DFT results

The (1 0 1) facet of Cd₃PdRb in Imma was studied in r2SCAN meta-GGA, where its surface energy equals 0.4 J/m2.
Within r²SCAN+rVV10, the (0001) facet of AlTi₃B₄ in P6̄m2 is found to have a surface energy of 2.4 J/m2.
Within r2SCAN meta-GGA, the (1 0 0) facet of CdAg₂SiSe₂S₂ in C2 is found to have a surface energy of 0.3 J/m2.
The (1 0 1) facet of Al₅CuMo₂ in P4/mmm was studied in r2SCAN meta-GGA, where its surface energy equals 2.1 J/m2.
Within r2SCAN meta-GGA, the (101̄4) facet of WTiC₂ in R3̄m is found to have a surface energy of 1.5 J/m2.
Within r2SCAN meta-GGA, the (2 0 1) facet of TiZr₂N₂ in C2/m is found to have a surface energy of 2.0 J/m2.
The (112̄1) facet of Mo₄Nb₃Ti₂ in P3̄m1 was studied in r2SCAN meta-GGA, where its surface energy equals 2.7 J/m2.
The (0 0 1) facet of BaTiAs₂O₈ in C2/m was studied in r2SCAN meta-GGA, where its surface energy equals 0.7 J/m2.
The (3 1 0) facet of CdSc₃N in Pm3̄m was studied in r2SCAN meta-GGA, where its surface energy equals 1.8 J/m2.
The (2 2 1) facet of GaTa₄B in P4/mcc was studied in r2SCAN meta-GGA, where its surface energy equals 3.1 J/m2.
The (10-10) surface of TbNiZn in P-62m (no spin) was studied in r2SCAN meta-GGA, where its surface energy equals 1.4 J/m2.
Within r2SCAN meta-GGA, the (1 1 4) facet of Ti₈PbCa₇O₂₄ in I4̄m2 is found to have a surface energy of 1.2 J/m2.
Within r2SCAN meta-GGA, the (1 1 0) facet of Bi₂Sr₃O in Pbam is found to have a surface energy of 0.5 J/m2.
The (211) surface of Ba3SrCa2W2O12 in P1 was studied in r2SCAN meta-GGA, where its surface energy equals 1.1 J/m2.
Within r2SCAN meta-GGA, the (0 0 1) facet of CuLa₂S₄ in P2₁/c is found to have a surface energy of 0.7 J/m2.
The (11-1) surface of Tb2Ir2Hg in C2/c was studied in r2SCAN meta-GGA, where its surface energy equals 1.3 J/m2.
The (011̄2) facet of huntite CaMg₃C₄O₁₂ was studied in r2SCAN meta-GGA, where its surface energy equals 0.8 J/m2.
The (010) surface of ZrCuSn in Pnma was studied in r2SCAN meta-GGA, where its surface energy equals 1.5 J/m2.
Within r2SCAN meta-GGA, the (2 2 1̄) facet of In₁₆Cd₇HgBr₃₂ in C2/m is found to have a surface energy of 0.1 J/m2.
Within rev-vdW-DF2, the (01-18) surface of La4N3 in R-3m is found to have a surface energy of 0.8 J/m2.
Within r2SCAN meta-GGA, the (0001) surface of Ba3NiTa2O9 in P-3m1 is found to have a surface energy of 1.1 J/m2.
Within r2SCAN meta-GGA, the (0 2 1) facet of Sn₇Ge₁₆WO₄₈ in C2 is found to have a surface energy of 0.9 J/m2.
The (010) surface of CsBiO2 in C2/c was studied in r2SCAN meta-GGA, where its surface energy equals 0.1 J/m2.
The (010) surface of LaCu3Al2 in Cmmm was studied in r2SCAN meta-GGA, where its surface energy equals 1.4 J/m2.
Within r2SCAN meta-GGA, the (1 0 0) facet of La₂Ba₂Se₅ in Cmce is found to have a surface energy of 0.5 J/m2.
Within r2SCAN meta-GGA, the (303̄1) facet of Co₃ScSi₂ in P6/mmm (ISPIN = 1) is found to have a surface energy of 2.4 J/m2.
Within DFT (PBEsol), the (1 1 0) facet of Cr₃Si₄ in I4/mmm (ISPIN = 1) is found to have a surface energy of 2.1 J/m2.
The (202̄1) facet of Au₃CaLi₂ in P6₃/mmc was studied in r2SCAN meta-GGA, where its surface energy equals 0.8 J/m2.
The (1 1 1) facet of potassium metatitanate in Cmcm was studied in r2SCAN meta-GGA, where its surface energy equals 0.6 J/m2.
The (112̄0) facet of Al₄PdSi in R3̄m was studied in r2SCAN meta-GGA, where its surface energy equals 1.1 J/m2.
The (0001) facet of InScO₃ in R3̄ was studied in r2SCAN meta-GGA, where its surface energy equals 1.4 J/m2.
The (0 0 1) facet of AlNiTa₄ in P4/nbm (ISPIN = 1) was studied in r2SCAN meta-GGA, where its surface energy equals 2.6 J/m2.